Simulation summary

| compound | symmetry | case | method | remark | result |
|---|---|---|---|---|---|
| substitutional P on the Si sublattice with added H, near the interface of HfO₂/SiO₂ on Si₀.₇₅Ge₀.₂₅(001) with the in-plane lattice constant of Si | - | 2.1 Å deep in Si₀.₇₅Ge₀.₂₅, from interface 1 at its top (001) face bordering SiO₂ | HISS | one site in one model; one charge is only metastable; includes a wider rearrangement of the stack; its depth differs with its charge; the same calculation in HSE06 missed its lab check | +2/+1 CTL relative to the Si₀.₇₅Ge₀.₂₅ VBM -0.20 eV; +2/0 CTL relative to the Si₀.₇₅Ge₀.₂₅ VBM -0.43 eV; +1/0 CTL relative to the Si₀.₇₅Ge₀.₂₅ VBM -0.65 eV |
| clean Mo(110) surface | - | band of the C-H stretch of CH3 bonded to C (the higher in wavenumber of 2 such; 2 modes per cell) at the reacting site after the step SiH3(NiPr2) → SiH3* + NiPr2*, in-plane cell area of 1.1 nm² | DFT-PBEsol | the product may have lower forms | mean bond length ⟨r⟩ of the stretching bonds 1.104 Å |
| hydroxylated wurtzite ZnO(0001) (5.6 bridging OH/nm²) | - | surface Zn atom (bonded to 4 O, and to Cl of the adsorbate; 1.2 Å below the adsorbate-free surface's top heavy atom) beside reacted TaCl5 (split into Cl4Ta (on O and Zn) and Cl (on Zn)), adsorbate coverage of 0.92 per nm² | r2SCAN on r2SCAN+rVV10 geometries | the slab has an unscreened polarization field; other products may be lower | Q_Bader of Zn (ground state) 1.30 e; Bader atomic charge q(Zn) in the core-hole final state, hole charge counted 1.87 e |
| fluorinated monoclinic HfO2(-111), with 18.3 F per nm² | - | surface Hf atom (bonded to 4 F and 4 O; 2.2 Å below the adsorbate-free surface's top heavy atom) beside intact adsorbed W(CO)6, coverage 0.76 per nm² | r2SCAN ΔSCF on r2SCAN+rVV10 geometries | its lab check passed, but had no case like this; the surface is metastable, as it has a lower form; a bond of the surface opens; less sure for a transition metal in a compound | ΔBE_initial(Hf 4f7/2) vs. substrate peak 0.65 eV |
| TiN | Fm-3m, #225 | vacancy-mediated Cd diffusion, Ti-site substitutional–vacancy pair, vacancy also on the Ti site | RPBE on r2SCAN geometries | not checked against measurements | binding energy of the solute–vacancy pair (positive values mean binding) 0.04 eV |
| Ti₂CN | I4₁/amd, #141 | vacancy-mediated Pd diffusion, alloy with ordered site occupancy, diffusing atom at a Ti lattice site, forming a pair with a missing Ti atom | PBEsol on r2SCAN geometries | the same calculation in r2SCAN missed its lab check | diffusion activation energy at constant vacancy concentration 3.58 eV |
| underdense amorphous InGaZnO₄ of density 5.53 g/cm³ | - | mean spectrum of 8 random O atoms, pristine structure from quench run 8, 1 eV line broadening, absolute energy scale set by the measured peak of ZnO | LAK with a full core hole on r2SCAN geometries | not checked against measurements; a learned potential made the glass | absorption cross-section at the only O K-edge peak 0.93 Mb |
| wurtzite ZnO with Mn on 25% of the cation sites | - | stress-free, one quasi-random Zn36Mn12O48 cell, uniform polarization reversal through the layered hexagonal structure | DFT-PBEsol | not checked against measurements; an electronic state is unsure; a structure has almost no gap, so the k-mesh may be too coarse | ferroelectric switching energy barrier 98.4 meV per formula unit; ΔE(reversed − initial), same dopant site occupancy -0.1 meV per formula unit |
| reactant complex of the gas-phase ligand exchange MoH2(EtCp)2 + AlH3 → MoH3(EtCp) + AlH2(EtCp) | - | 2S+1 = 1 | ωB97X-D3(BJ) | - | molybdenum–carbon distance for the bond that the reaction cleaves 2.25 Å; molybdenum-carbon bond order from Mayer analysis for the bond that the reaction breaks 2.46; aluminum–hydrogen distance for the bond that the reaction cleaves 1.61 Å; aluminum-hydrogen bond order from Mayer analysis for the bond that the reaction breaks 0.90; Mo-H bond distance (bond that forms during the reaction) 3.62 Å; Mo-H MBO (bond formed on reaction) 0.00 |
| an N vacancy with added 2 H near the interface of Si3N4 on the polar faces of GaN | - | 5.1 Å into the amorphous Si3N4 from interface 1, the Ga face, (0001), of GaN against Si3N4 | DFT-HSE06 | one site in one model; includes a wider rearrangement of the stack; its rebonding leaves an atom further out short of a bond; the passivant doesn't stay bonded at the defect; not checked against measurements | binding energy (positive if bound) relative to 2 separate atoms of interstitial H 1.8 Å into the amorphous Si3N4 (Fermi level at the VBM of GaN) -4.90 eV |
| TS2 (Hf(OH)F₂-OHf(OH)₃ + HCl, Hf–O cleavage, HfO₂ cluster model, aq.) | - | 3 further explicit waters, etchant at 1 mol/L, its parts already together, a path on which the metal first binds the new group; at this point: Hf-O breaks | B3LYP-D4/C-PCM | - | d(Hf–O) for the bond to the leaving group 3.240 Å; imag. freq. (abs. value) 86 cm⁻¹ |
| Si in place of Ti at the coincidence-lattice heterointerface of C54 TiSi₂(001) and N-terminated wurtzite AlN(000-1) | - | 1 antisite per 0.79 nm², 4:9 surface-cell coincidence, twist 0.1°, AlN strain 2.5% and 1.9%, axes set so that a < b < c | DFT-PBEsol | the same calculation in r2SCAN missed its lab check; an idealized interface, with no sites tried inside the AlN; the fracture surfaces are metastable; may depend strongly on the coverage; the conductor would break within itself first | Rice–Wang ΔW_sep per antisite atom, antisite on the TiSi₂ fracture surface (negative = embrittling) -1.32 eV |
| BCl₃ on AlN(0001), top Al atoms three-quarters OH-terminated and one-quarter H₂O-terminated | - | undissociated, 1.00 molecules/nm² | r2SCAN+rVV10 | the slab has an unscreened polarization field; the surface is metastable, as it has a lower form; a bond of the surface opens | surface distortion energy 2.76 eV; energy cost of distorting the adsorbate from its free geometry to its adsorbed geometry 2.79 eV; interaction energy between the distorted adsorbate and distorted surface -7.47 eV; nonlocal dispersion component of E_ads -0.36 eV; adsorption ΔZPE 0.04 eV; maximum harmonic frequency of the adsorbate 1264 cm⁻¹ |
| LaCl3(10-10) | - | reaction La* + 3 Cl* + 2 CH3SH(g) → La vacancy + LaCl(SCH3)2(g) + 2 HCl(g) at a top La atom (originally bonded to 8 Cl), 1.96 nm² cell | ωB97M-V//r2SCAN+rVV10 | r2SCAN+rVV10 missed its lab check on which materials etch | total reaction energy per atom removed 7.22 eV |
| monoclinic ZrO2 | P21/c | Te on O's site, charge +1, spin 1/2, on the O site with 3 Zr at a mean 2.09 Å, about C1 symmetry, nucleus: O with 3 Zr at 2.11 to 2.37 Å and 1 Te at 2.40 Å, 2.4 Å from the atom with the most spin | PBEsol on HSE06 geometries | this charge is never the stable one | isotropic part of the ¹⁷O hyperfine tensor -45.8 MHz; A_dip(¹⁷O) (A∥ = A_iso + 2A_dip) -22.6 MHz; C_Q(¹⁷O) 1.95 MHz; Voronoi atomic spin population ρ 0.148 electrons |
| clean Ru(0001) surface | - | O atom (bonded to C and Hf, and to Ru of the surface; one of 3 alike) of intact adsorbed Hf(OiPr)4, adsorbate coverage of 0.63 per nm² | PBEsol ΔSCF on r2SCAN+rVV10 geometries | not checked against measurements | core-level O 1s binding-energy shift (relative to O bonded to C and Hf in gaseous Hf(OiPr)4, after adding the adsorbate-free surface's work function) -0.28 eV |
| Ti₃SiC₂ | P6₃/mmc, #194 | migration of the Cd interstitial | DFT-r2SCAN | - | Bader atomic charge of cadmium in the transition-state configuration -0.67 e; Cd magnetic moment at the saddle point 0 μ_B; relaxation volume at the saddle point 18.4 Å^3; d_min(Cd-Si) at the TS 2.42 Å; d_min(Cd-Ti) at the TS 2.66 Å |
| gas-phase dissociative ionization e⁻ + MoO2H(iPr-amd) → MoO2H + iPr-amd⁺ (rearranged) + 2 e⁻ | - | iPr-amd: N,N'-diisopropylacetamidinato | ωB97M-V//ωB97X-D3(BJ) | not checked against measurements | thermochemical threshold E_th(0 K) 10.11 eV |
| pristine anatase TiO₂(101) | - | intact adsorbed MgCp2, adsorbate coverage of 0.86 per nm² | r2SCAN on r2SCAN+rVV10 geometries | partly dissociated, with a bond stretched by over 18% | adsorption-induced vacuum level shift ΔE_vac (relative to the surface without adsorbate) -0.07 eV |
| zinc-blende GaSb | F-43m | vacancy of Ga, net spin 1 μB at charge -2 and 0 μB at charge -3 | DFT-r2SCAN | depends on the cell's size; such energies were too low in their lab check | vertical absorption energy for exciting an electron from the defect at charge -3 to the conduction band 0.10 eV; vertical emission energy for recombination of a valence band hole with the defect in charge state -3 0.32 eV; optical ionization energy (vertical) for hole detrapping from charge -2 0.40 eV |
| loss of one F atom from adsorbed SiF₂CH₃ to the Co/Si-terminated CoSi₂(110) surface, leaving SiFCH₃* and F* | - | - | optB88-vdW//rev-vdW-DF2 | not checked against measurements | reaction energy for separately adsorbed reactants and products 0.27 eV |
| bare (0001) surface of hexagonal La₂O₃ | - | reaction La(acnac)3* + 3 H* (on O) → La vacancy holding 3 H + La(acnac)3(g) (acnac = 4-iminopent-2-en-2-olate) at a top La atom (originally bonded to 6 O), surface area of 1.20 nm² per cell | rev-vdW-DF2//r2SCAN+rVV10 | not checked against measurements; a state may be metastable; crowded by its periodic images | energy cost of releasing the etch product from the surface into the gas phase 3.19 eV |
| the aqueous cleavage of the Si-N bond of Si(NH2)F2-N(SiH3)2 (a cluster model of silicon nitride) by HF2⁻ with NH4⁺ | - | 3 further explicit waters, etchant at 1 mol/L, its parts already together, associative path | ωB97M-V/C-PCM//B3LYP-D4 | this method missed its lab check | relative Gibbs energy of the pre-reactive complex (25 °C, separated reactants as zero) 35.3 kJ mol⁻¹; ΔG of the first intermediate (adduct) vs. separated reactants at 25 °C 5.5 kJ mol⁻¹; free energy of the hydrogen-transfer transition state TS2 with respect to the isolated reactants at 25 °C 9.0 kJ mol⁻¹; second-intermediate free energy referenced to the free reactants (adduct, 25 °C) -14.2 kJ mol⁻¹; Gibbs energy of the third activated complex (Si-F bond forming) minus the summed Gibbs energies of the individual reactants at 25 °C -2.9 kJ mol⁻¹; G_rel of the 3rd intermediate (adduct, T = 25 °C, zero at isolated reactants) -66.0 kJ mol⁻¹ |
| amorphous SiO₂ with a surface OH density of 4.1 nm⁻² | - | band of the bend of OH bonded to Si (the highest in wavenumber of 3 such; one mode per cell) at the reacting site before the step O-H* + SiMe3(NC4H8) → O-SiMe2(NC4H8)* + CH4, in-plane cell area of 1.5 nm² | DFT-PBEsol | such values missed their lab check in r2SCAN+rVV10; one small patch, and a learned potential made the glass | ω_harm 1121 cm⁻¹ |